First-principles data

O5PaTa (space group C2/c) was studied in r2SCAN meta-GGA, where its calculated Kane energy of the transition across the least direct gap equals 0.00 eV.